We ran DFT-PBE on Ba₂BiSbS₆ in C2/m (remark: doubtful) and found that its DOS within ~0.2 eV of E_F is 0.127 states/eV per atom.